DFT results

When the recoil ejection of N from the surface of initially bare TiN(100), then modified (added O: 8.4 per nm²) (kick along the outward normal to the N atom, which has 3 N-Ti bonds to the surface and lies 2.26 Å below the highest atom, 0.71 nm² cell at 0 K, one trajectory after a recoil of 10.14 eV) is calculated with r2SCAN molecular dynamics, the atomic-sphere magnetic moment of the N at t = 4.65 fs is 0.00 Bohr magnetons, the atomic-sphere magnetic moment of the N at t = 9.81 fs is 0.00 Bohr magnetons, the atomic-sphere magnetic moment of the N at t = 14.86 fs is 0.65 Bohr magnetons, the atomic-sphere magnetic moment of the N at t = 23.07 fs is 1.09 Bohr magnetons, the atomic-sphere magnetic moment of the N at t = 32.5 fs is 1.36 Bohr magnetons and the atomic-sphere magnetic moment of the N at t = 52.29 fs is 1.63 Bohr magnetons.

We ran r2SCAN molecular dynamics on the recoil ejection of N from the surface of initially clean Cu(110) surface with N at a coverage of 2.8 × 10¹⁴ cm⁻² (N atom 0.02 Å below the topmost atom, with 4 N-Cu bonds to the surface, 5.247 eV recoil along the outward surface normal, 0.72 nm² cell, 0 K, single trajectory) and found that its atomic-sphere magnetic moment of the N at t = 110.26 fs is 1.90 Bohr magnetons.